Compound  Symmetry  Method  Spin Hall conductivity in r2SCAN with the spin along its own flow [ħ/e S/cm]  Spin Hall conductivity in r2SCAN [ħ/e S/cm]
Nb₅Ga₃  I4/mcm, tetragonal  r2SCAN, intrinsic part, bands filled at 300 K  58  -352
Pd₄ZnAl₃  R3̄m, rhombohedral  r2SCAN, intrinsic part, bands filled at 300 K  25  6